Within HSE06 (relaxed in HSE06), N on O's site in amorphous InGaZnO4 of low density (5.53 g/cm³) (at an O site originally bonded to Ga at 1.88 Å, Zn at 1.99 Å, Ga at 2.02 Å, In at 2.31 Å) (remark: a learned potential made the glass; not checked against measurements, and a related check on crystals missed; the RPA puts such levels lower in energy; one site in one model) is found to have a (+/-) thermodynamic transition level below the conduction band edge of 0.82 eV.
Within HISS, oxygen vacancy in amorphous indium–gallium–zinc oxide (In:Ga:Zn atomic ratio 2:1:1) (model 5 (171 atoms/cell)) (remark: a learned potential made the glass; not checked against measurements; corrected for the glass's own relaxation) is found to have an Ec − E(+2/0), lowest-energy site for each charge state of 0.31 eV.
Within DD-PBE0, interstitial molecular O₂ in amorphous indium zinc oxide (In:Zn = 1:2) (at a site beside a void where it rests at charge 0 as a triplet O2 molecule, with O bonded to In at 2.38 Å, and O bonded to In at 2.57 Å) (remark: a learned potential made the glass; not checked against measurements, and a related check on crystals missed; one site in one model) is found to have a (0/2-) thermodynamic transition level below the conduction band edge of 0.76 eV, a (0/-) thermodynamic transition level below the conduction band edge of 1.24 eV and a (-/2-) thermodynamic transition level below the conduction band edge of 0.28 eV.
interstitial O in amorphous In-Ga-Zn oxide (In:Ga:Zn = 2:3:1) (at a site where it rests at charge 0 as a peroxide ion, with O bonded to In at 2.16 Å, In at 2.26 Å, and O bonded to In at 2.16 Å, In at 2.24 Å) was studied in DD-PBE0 (remark: a learned potential made the glass; not checked against measurements, and a related check on crystals missed; a single hole may be bound too weakly; one site in one model), where its (0/-) thermodynamic transition level below the conduction band edge equals 1.69 eV, its (-/2-) thermodynamic transition level below the conduction band edge equals 1.95 eV, its (0/-) thermodynamic transition level above the valence band edge equals 2.01 eV and its (-/2-) thermodynamic transition level above the valence band edge equals 1.75 eV.
a-In-Ga-Zn-O (In:Ga:Zn = 3:1:1) containing an O_i defect (at a site where it rests at charge 0 as a peroxide ion, with O bonded to Zn at 2.01 Å, Zn at 2.01 Å, Zn at 2.09 Å, and O bonded to Zn at 1.95 Å, In at 2.42 Å, Zn at 2.46 Å) was studied in HSE06 (remark: a learned potential made the glass; not checked against measurements, and a related check on crystals missed; the RPA puts such levels lower in energy; one site in one model), where its (0/2-) thermodynamic transition level below the conduction band edge equals 0.76 eV.
Within HISS, the N_O defect in a-Ga-Zn-O (Ga/Zn = 1/5) (4-fold O site, pre-defect Zn–O distances 1.85/1.94/2.02/2.44 Å) (remark: a learned potential made the glass; not checked against measurements, and a related check on crystals missed; a single hole may be bound too weakly; one site in one model; includes a lasting rearrangement of the glass) is found to have a (+/0) thermodynamic transition level below the conduction band edge of 1.36 eV, a (0/-) thermodynamic transition level below the conduction band edge of 1.08 eV, a (+/0) thermodynamic transition level above the valence band edge of 2.09 eV and a (0/-) thermodynamic transition level above the valence band edge of 2.36 eV.
hydrogen-occupied oxygen vacancy (one H) in a-In-Ga-Zn-O, metal atomic ratio In:Ga:Zn = 3:1:2 (site-averaged) was studied in DD-PBE0 (remark: a learned potential made the glass; not checked against measurements; leaves out sites that trap nothing, so probably too deep for the whole film; some of its traps are shallow in r2SCAN, and may ionise in a larger cell), where its (+/-) thermodynamic transition level below the conduction band edge equals -0.64 eV and its Ec − E(+1/-1), both charge states taken after any downhill hop equals -0.83 eV.
the N_O defect in a-In-Zn-O (In/Zn = 5/1) (O site, first shell in the undefected cell: 2 Zn at 1.97, 2.01 Å + 2 In at 2.16, 2.18 Å) was studied in DD-PBE0 (remark: a learned potential made the glass; not checked against measurements, and a related check on crystals missed; one site in one model), where its (+/-) thermodynamic transition level below the conduction band edge equals 0.60 eV and its (+/-) thermodynamic transition level above the valence band edge equals 1.81 eV.